## monoclinic CoNi2 (space group No. 15)
PBEsol+DMFT results
largest screened d-shell local moment in the paramagnetic phase: 1.219 Bohr magnetons
max. instantaneous d moment: 1.735 Bohr magnetons
quasiparticle mass renormalization: 2.732